At the SevenNet-0 (machine-learned potential) level, triclinic Pb2HfZrO6 (P1) (remark: doubtful: the cells may differ in a second way, such as a distortion that only some of them made, so their differences needn't come from the stated change) shows an energy of mixing from PbZrO3 and PbHfO3 in the Cm structure of -1.818 meV/atom.